Calculated properties

cubic Al8 Au3 Pt1 in Pm-3m by HSE06 -> enthalpy of formation -0.59 eV per atom
monoclinic O12 Ta2 Y5 in C2/m by WC (remark: doubtful: it includes the strain energy of another functional's geometry) -> enthalpy of formation -3.52 eV per atom
cubic Al1 Au1 in Pm-3m by MS2 -> enthalpy of formation -0.30 eV per atom; vs experiment: Al1 Au1 (phase not stated): formation enthalpy = -77.4 kJ/mol (assumed ordered)
rhombohedral As1 La2 Sb1 in R-3m by PET-OMAD-S (machine-learned potential) -> enthalpy of formation -1.23 eV per atom
tetragonal Ge1 P1 V1 in P4/nmm by vdW-DF-cx (remark: doubtful: it includes the strain energy of another functional's geometry) -> enthalpy of formation -0.34 eV per atom
AgIn2AsSe2 in I-4m2 by LDA (remark: doubtful: it includes the strain energy of another functional's geometry) -> enthalpy of formation -0.28 eV per atom
VSiGe in P3212 by PET-OMat-S (machine-learned potential) -> enthalpy of formation -0.28 eV per atom
Y4ZnAl in P4/mmm by PBEsol -> enthalpy of formation -0.24 eV per atom
trigonal C2 Ga2 Hf1 Mo3 in P3m1 by PBEsol -> enthalpy of formation -0.36 eV per atom
monoclinic Ag1 Br3 I2 Tl4 in C2/m by PBEsol -> enthalpy of formation -0.71 eV per atom
tetragonal Al1 Cu2 In1 S4 in I-42m by HSE06 -> enthalpy of formation -0.81 eV per atom
HfSe2Cl2 in P-1 by r²SCAN (remark: doubtful: it includes the strain energy of another functional's geometry) -> enthalpy of formation -1.49 eV per atom
monoclinic Lu₂Te₃ (lutetium sesquitelluride) in P2₁/m by PBEsol -> enthalpy of formation -1.26 eV per atom
tetragonal Al2 Hf1 Mg1 in P4/mmm by revTPSS -> enthalpy of formation -0.26 eV per atom
CaGeIn4O8 in R3m by r²SCAN -> enthalpy of formation -1.89 eV per atom
monoclinic Al2 Cu2 Ru1 in Cm by HSE06 -> enthalpy of formation -0.36 eV per atom
AgInTeSe in P1 by PBEsol -> enthalpy of formation -0.24 eV per atom
rhombohedral Al2 Ga3 P4 Sb1 in R3m by MACE-MPA-0 (machine-learned potential) -> enthalpy of formation -0.41 eV per atom
rhombohedral C6 Mg1 N6 O6 Pb2 in R-3 by MACE-MPA-0 (machine-learned potential) -> enthalpy of formation -0.89 eV per atom
PtAu3 in P4/mmm by r²SCAN -> enthalpy of formation 0.02 eV per atom
monoclinic Cs1 I8 Rb3 in Cm by r²SCAN -> enthalpy of formation -1.33 eV per atom
K2CaZnSTe2 in Cm by LDA -> enthalpy of formation -1.17 eV per atom
SrPd3Au2 in P6/mmm by PBEsol -> enthalpy of formation -0.46 eV per atom
triclinic Al1 O1 P1 Se2 Te1 in P1 by mBEEF -> enthalpy of formation -0.89 eV per atom
rhombohedral As2 Pb2 S1 Te4 in R3m by LDA (remark: doubtful: it includes the strain energy of another functional's geometry) -> enthalpy of formation -0.14 eV per atom
Ti2TaNbCu8 in C2/m by PBEsol (remark: doubtful: it relaxed to a cell whose proportions differ from the given one's by over 8%) -> enthalpy of formation -0.09 eV per atom
orthorhombic Pd1 Pt1 Ta2 in Cmmm by BLYP -> enthalpy of formation -0.45 eV per atom
trigonal Al1 In2 P1 Sb2 in P3m1 by optB86b-vdW (remark: doubtful: it includes the strain energy of another functional's geometry) -> enthalpy of formation -0.13 eV per atom
cubic Ge1 Ir1 Mg1 Sc1 in F-43m by PBEsol -> enthalpy of formation -0.55 eV per atom
BaCdGaGe2 in I-4m2 by r2SCAN+SOC -> enthalpy of formation -0.37 eV per atom
rhombohedral Be1 Se1 Te4 Zn4 in R3m by r²SCAN -> enthalpy of formation -0.57 eV per atom
cubic Al1 Cu1 Sn1 in F-43m by PET-OMat-S (machine-learned potential) -> enthalpy of formation -0.05 eV per atom